[MACE-MPA-0 (machine-learned potential)] CrAg3Se4 (P-43m): Hill shear modulus = 4.98 GPa, isotropic Young's modulus in the Voigt–Reuss–Hill (VRH) scheme = 13.71 GPa, elastic modulus C11 = 24.83 GPa, elastic modulus C12 = 15.23 GPa, elastic modulus C44 = 5.11 GPa, Poisson's ratio (Hill) = 0.376
[PET-OMat-S (machine-learned potential)] MoCu3S4 (P-43m): E_form = -0.4 eV/atom